DFT results

We ran HSE06 on N at the O position in monoclinic hafnium oxide [P21/c] (charge +2, spin 1/2, on the O site with 3 Hf at a mean 2.08 Å, about C1 symmetry, nucleus: O with 3 Hf at 2.06 to 2.15 Å, 2.6 Å from the atom with the most spin) and found that its ¹⁷O A_iso is -6.00 MHz, its A_dip(¹⁷O) (A∥ = A_iso + 2A_dip) is -5.47 MHz, its site spin magnetisation (Voronoi-cell integration) is 0.033 electrons, its integrated s spin density inside the atomic PAW sphere is 0.001 electrons and its p contribution to the site's PAW-sphere spin magnetisation is 0.026 electrons. We ran DD-PBE0 on HSE06 geometries on an oxygen divacancy in hexagonal germanium dioxide (charge +1, spin 1/2, about C1 symmetry, nucleus: O with 2 Ge at 1.73 to 1.76 Å, 3.88 Å from the atom with the most spin) (remark: this charge is never the stable one) and found that its ¹⁷O A_iso is -16.8 MHz, its A_dip(¹⁷O) (A∥ = A_iso + 2A_dip) is -7.26 MHz, its ¹⁷O nuclear quadrupole coupling e²Qq/h is -7.59 MHz and its site spin magnetisation (Voronoi-cell integration) is 0.040 electrons. When Sn on Zr's site in monoclinic ZrO2 [P21/c] (charge +1, spin 1/2, about C1 symmetry, nucleus: O with 1 Sn at 2.17 Å and 2 Zr at 2.22 to 2.27 Å, with the most spin) is calculated with HSE06, the ¹⁷O A_iso is -47.1 MHz, the A_dip(¹⁷O) (A∥ = A_iso + 2A_dip) is -121 MHz, the ¹⁷O nuclear quadrupole coupling e²Qq/h is -13.4 MHz, the asymmetry parameter of the electric-field-gradient (EFG) tensor is 0.36, the site spin magnetisation (Voronoi-cell integration) is 0.820 electrons and the integrated s spin density inside the atomic PAW sphere is 0.012 electrons. When C on Al's site next to a vacancy of Al in α-Al2O3 [R-3c] (charge +3, spin 5/2, about C1 symmetry, nucleus: O with 3 Al at 1.86 to 1.94 Å, 4.12 Å from the atom with the most spin, mean of 2 alike) is calculated with r²SCAN on HSE06 geometries (remark: in a test radical the isotropic part was over 25% off the all-electron value), the ¹⁷O A_iso is -17.3 MHz and the A_dip(¹⁷O) (A∥ = A_iso + 2A_dip) is -21.5 MHz. We ran r²SCAN on HSE06 geometries on F on O's site next to Mg on Si's site in α-quartz SiO2 [P3221] (charge 0, spin 1/2, about C1 symmetry, nucleus: O with 2 Si at 1.60 to 1.63 Å, 2.54 Å from the atom with the most spin) (remark: HSE06, which gave the structure, may spread the hole too far; in a test radical the isotropic part was over 25% off the all-electron value) and found that its ¹⁷O A_iso is -4.03 MHz and its A_dip(¹⁷O) (A∥ = A_iso + 2A_dip) is -9.62 MHz. We ran PBEsol on HSE06 geometries on a N interstitial defect in HZO [Pc] (polar orthorhombic phase, Hf and Zr in alternate (001) planes, charge 0, spin 1/2, about C1 symmetry, nucleus: O with 2 Hf at 2.06 to 2.16 Å and 1 Zr at 2.11 Å, 2.59 Å from the atom with the most spin) and found that its ¹⁷O A_iso is -14.5 MHz, its A_dip(¹⁷O) (A∥ = A_iso + 2A_dip) is -5.54 MHz, its ¹⁷O nuclear quadrupole coupling e²Qq/h is 1.59 MHz and its site spin magnetisation (Voronoi-cell integration) is 0.035 electrons. When B at the Si position adjacent to a vacant N site in sinoite (disilicon dinitride oxide) (charge -1, spin 1/2, about C1 symmetry, nucleus: O with 2 Si at 1.61 to 1.65 Å, 4.71 Å from the atom with the most spin) is calculated with r²SCAN on HSE06 geometries (remark: this charge is never the stable one; in a test radical the isotropic part was over 25% off the all-electron value), the ¹⁷O A_iso is -40.5 MHz and the A_dip(¹⁷O) (A∥ = A_iso + 2A_dip) is -5.26 MHz. When a lanthanum–oxygen divacancy in hexagonal lanthanum oxide (charge -2, spin 1/2, on the O site with 4 La at a mean 2.39 Å, about Cs symmetry, nucleus: O with 6 La at 2.65 to 2.88 Å, 5.11 Å from the atom with the most spin) is calculated with r²SCAN on HSE06 geometries (remark: in a test radical the isotropic part was over 25% off the all-electron value), the ¹⁷O A_iso is -3.26 MHz and the A_dip(¹⁷O) (A∥ = A_iso + 2A_dip) is -1.35 MHz. We ran PBEsol on HSE06 geometries on Al at the Zn position adjacent to a vacant Zn site in B4 zinc oxide (charge +1, spin 1, about Cs symmetry, nucleus: O with 4 Zn at 1.95 to 1.99 Å, 3.02 Å from the atom with the most spin, mean of 2 alike) and found that its ¹⁷O A_iso is -0.89 MHz, its A_dip(¹⁷O) (A∥ = A_iso + 2A_dip) is -3.66 MHz, its ¹⁷O nuclear quadrupole coupling e²Qq/h is -0.57 MHz and its site spin magnetisation (Voronoi-cell integration) is 0.047 electrons. When a magnesium–oxygen divacancy in magnesium oxide [Fm-3m] (charge -1, spin 1/2, about C4v symmetry, nucleus: O with 6 Mg at 2.09 to 2.12 Å, 3.59 Å from the atom with the most spin, mean of 4 alike) is calculated with DD-PBE0 on HSE06 geometries, the ¹⁷O A_iso is -0.96 MHz, the A_dip(¹⁷O) (A∥ = A_iso + 2A_dip) is -0.12 MHz, the ¹⁷O nuclear quadrupole coupling e²Qq/h is 0.03 MHz and the site spin magnetisation (Voronoi-cell integration) is 0.000 electrons. We ran r²SCAN on HSE06 geometries on a vacancy of Y in cubic Y2O3 [Ia-3] (charge +1, spin 1, on the Y site with 6 O at a mean 2.28 Å, about C1 symmetry, nucleus: O with 4 Y at 2.29 to 2.31 Å, 6.38 Å from the atom with the most spin, mean of 2 alike) (remark: the state is in doubt; in a test radical the isotropic part was over 25% off the all-electron value) and found that its ¹⁷O A_iso is -2.32 MHz and its A_dip(¹⁷O) (A∥ = A_iso + 2A_dip) is -2.07 MHz.